Compound & Case & Functional & Remark & Change in adsorption energy from the clean surface (positive if weaker) [eV] \\
\hline
CH$_3$OH on ruthenium(0001) with a Me-amd precoverage of 3.1 per nm² & 1.59 nm² cell, Me-amd: N,N'-dimethylacetamidinate & RPBE//rev-vdW-DF2 & the same calculation in rev-vdW-DF2 missed its lab check on clean surfaces; the clean surface's cell may differ in width; it binds differently on the clean surface & 0.24 \\